Computed values

Sn4Cu8Ca3 [P63mc]
functional: r²SCAN
G: 36 GPa
E: 93 GPa

HgPb2O2I2 [C2/m]
functional: optB86b-vdW
volume per atom: 25.8 Å³ per atom

ordered Mg0.5Cd0.5GeP2 [I-4]
functional: G0W0 from r2SCAN
calculated fundamental band gap from G₀W₀: 2.27 eV

Cd2BaO3 [P-3m1]
functional: r²SCAN
elongation of the equilibrium crystal shape: 1.427
Wulff shape flatness: 1
percentage area of the main crystallographic form in the equilibrium habit: 57 %
weighted surface energy of the Wulff shape: 0.37 J m⁻²
5 nm particle formation energy: -1.623 eV atom⁻¹
equilibrium crystal shape (ECS) sphericity Ψ: 0.87

Ba7Cu24CoO32 [Fmm2]
functional: r2SCAN+U
net magnetization: 0.00 Bohr magnetons per atom

ordered Sr1.875Ca0.125NbO3N [Cm]
functional: r²SCAN
net magnetization: 0.00 Bohr magnetons per atom

BiErO3 [Ibca]
functional: HSE06
remark: 4f levels left out
calculated bandgap: 3.13 eV

Al2CTe [I-42d]
functional: r2SCAN+rVV10
calculated bandgap: 1.04 eV